Calculated properties

According to r2SCAN+rVV10, C14H10O4N2 (P-1) has a 2p-projected electron count per C site in the occupied bands of 2.6, a mean energy of the filled carbon 2p states measured from the valence band edge of -5.00 eV, a 1s-projected electron count per H site in the occupied bands of 0.6, a mean energy of the filled hydrogen 1s states measured from the valence band edge of -6.16 eV, a 2p-projected electron count per O site in the occupied bands of 4.6 and a mean energy of the filled oxygen 2p states measured from the valence band edge of -4.53 eV.